DFT results

DFT-PBE run on MoZrTaS6, sheet finished: average nearest-neighbor distance ⟨dNN⟩ = 2.481 Å, thickness between the outermost atoms = 3.023 Å, lattice parameter a = 5.966 Å, average distance from the S site to its 3 nearest neighbors = 2.499 Å
RPBE run on Cu1 In2 (I4/mmm, tetragonal) finished: N(E) within ~0.2 eV of EF = 0.421 states/eV per atom, Fermi velocity averaged over the Fermi surface = 11.42 10⁵ m/s
DFT-PBEsol run on ordered Cd0.5Zn0.5Te (R3m, rhombohedral) finished: calculated E_gap = 0.74 eV
Vashishta (force field) run on wurtzite silicon carbide, +0.75% biaxial strain in the (0001) plane finished: strain energy = 1.575 meV per atom, mean in-plane stress (negative in compression) = 3.262 GPa